Computed values

Formula & System & Method & Remark & Fermi contact hyperfine coupling of ¹⁹⁹Hg [MHz] & Anisotropic ¹⁹⁹Hg hyperfine constant b (A∥ = a + 2b) [MHz] \\
\hline
GaP & substitutional Hg on the Ga site, charge 0, spin 1/2, about Cs symmetry, nucleus: Hg with 4 P at 2.47 to 2.54 Å, part of the defect, 2.54 Å from the atom with the most spin & r2SCAN on HSE06 geometries & probably depends on the cell's size; sensitive to the k-mesh; the isotropic part lacks core polarization & -255 & 50.5 \\